Within r²SCAN, Mg substituting for P in a sheet of AgP₂VS₆ (1 in 4) (remark: not the ground state; doubtful) is found to have an electron affinity (EA) of 5.83 eV.

A neutral Au antisite on the Zr site in tetragonal Zr₄AuGa (P4/mcc) (24-atom cell, from the pure elements) was studied in PET-OMat-S (machine-learned potential), where its defect formation enthalpy ΔHf equals 0.07 eV.

Within PET-OMat-S (machine-learned potential), the (10-10) surface of Hf2IrAl3 (P63/mmc) (4.5 Å film) is found to have a surface energy σ of 1.58 J/m2.

An isolated sheet of triclinic SbBO₃ (P1̄) (1 layer) was studied in LDA, where its IP equals 6.12 eV.

orthorhombic CoNi₃B₂ (Fmm2) was studied in r²SCAN, where its near-Fermi-level density of states (DOS, window half-width ≈ 0.4 eV) equals 0.686 states/eV per atom, its spin polarisation near the Fermi level equals -28.80 % and its highest spin magnetic moment among all atomic sites equals 1.309 μ_B.

A neutral Fe antisite on the Y site in orthorhombic Y₂FeC₄ (Ibam) (28-atom cell) was studied in GGA-PBEsol, where its near-Fermi-level density of states (DOS, window half-width ≈ 0.4 eV) equals 0.322 states/eV per atom, its spin polarisation near the Fermi level equals -17.78 %, its net magnetic moment of the simulation cell (spin only) equals 3.084 μ_B and its highest spin magnetic moment among all atomic sites equals 2.286 μ_B.

Within MACE-MPA-0+D3(BJ) (machine-learned potential), monoclinic ordered Hg₀.₂₅Zn₀.₇₅S₀.₇₅Te₀.₁₂₅Se₀.₁₂₅ (Pm) is found to have a volume of 22.0 Å³ per atom.

The (11-20) surface of Au3Cu (R-3m) (8.5 Å film) was studied in r²SCAN, where its mean nearest-neighbour distance equals 2.638 Å, its slab thickness between the outermost nuclei equals 7.053 Å and its minimum distance between any two atoms equals 2.526 Å.